1. cubic perovskite BiKO3 (space group Pm-3m): PBE+D3(BJ) density of states within about 0.4 eV of the Fermi level 0.357 states/eV per atom, shear modulus (Hill average) 66.48 GPa, Young's modulus (Hill average) 157.8 GPa, elastic constant C11 224.7 GPa, elastic constant C12 13.44 GPa, elastic constant C44 48.32 GPa